DFT results

| crystal | system | functional | remark | result |
|---|---|---|---|---|
| α-cristobalite SiO2(101) with 4.9 single silanols per nm² | gain peak (mostly the symmetric C-H stretch of CH2 bonded to two C) in the infrared difference spectrum (after less before, reacting groups only, field normal to the surface, 20 cm-1 line width) of the step O-H* + SiMe3(NC4H8) → O-SiMe2(NC4H8)* + CH4, 1.6 nm² cell | r2SCAN+rVV10 | such values missed their lab check in r2SCAN+rVV10; the product may have lower forms | ν̃_harm 3049 cm⁻¹ |
| a-Si3N4 with 4.3 NH2 sites/nm² and 4.3 NH sites/nm² | band of the symmetric N-H stretch of NH2 bonded to Si (2 modes per cell) at the reacting site before the step N-H* + Hf(NMe2)4 → N-Hf(NMe2)3* + HNMe2, 1.2 nm² supercell | DFT (PBEsol) | such values missed their lab check in r2SCAN+rVV10; one small patch, and a learned potential made the glass | intensity-weighted band center in the harmonic approximation 3405 cm⁻¹ |